Relaxed structures from a DFT study of interstitial N in GeSi3 (P-4m2)

They can include metastable forms and reference structures, such as a clean host or a free molecule. Learned potentials proposed many of the starting structures, and made any amorphous part.

A periodic cell (Ge12NSi36, charge -1), relaxed in r2SCAN with forces of up to 0.44 eV/Å left:
49
Lattice="-3.8855 -7.7711 -5.4926 3.8855 -7.7711 5.4926 -7.7711 3.8855 5.4926" pbc="T T T"
Si -5.795 -5.833 -2.798
N -1.973 -7.956 -2.576
Si -1.939 -3.997 -1.616
Si -1.925 -11.44 -1.46
Si -5.763 -7.801 -1.484
Si -5.795 -3.9 -1.45
Si -1.953 -7.362 -0.935
Ge -7.741 -3.914 -0.074
Ge -3.82 -3.927 -0.082
Ge -3.868 -11.632 -0.034
Ge -3.981 -7.779 0.147
Ge 0.078 -7.754 0.152
Si -0.06 -2.054 1.227
Si -0.006 -13.627 1.315
Si -7.721 -5.896 1.261
Si -7.77 -1.983 1.342
Si -3.859 -1.981 1.329
Si -3.912 -9.757 1.446
Si 0.044 -9.741 1.435
Si -3.924 -5.782 1.44
Si 0.035 -5.763 1.438
Si -9.727 -5.745 2.445
Si -9.731 -2.238 2.622
Si -1.93 -9.717 2.738
Si -5.872 -5.799 2.746
Si -1.94 -5.811 2.747
Si -5.822 -1.958 2.67
Si -1.909 -1.979 2.677
Si -5.861 -9.728 2.754
Si 1.93 -7.691 4.01
Si -5.82 -0.023 4.004
Si -5.847 -11.677 4.065
Si -5.839 -7.761 4.061
Si -1.948 -7.767 4.072
Si -5.876 -3.858 4.077
Si -1.948 -3.87 4.075
Ge -7.819 -0.093 5.341
Ge 3.839 -7.808 5.435
Ge -3.839 -0.054 5.372
Ge -3.902 -7.785 5.477
Ge 0.012 -7.772 5.459
Ge -7.772 -7.74 5.47
Ge -3.909 -3.889 5.469
Si 0.024 -5.826 6.849
Si -3.901 -5.83 6.867
Si -3.893 -1.933 6.856
Si -1.935 -5.826 8.184
Si -5.807 -1.785 8.25
Si -5.805 -5.794 8.266
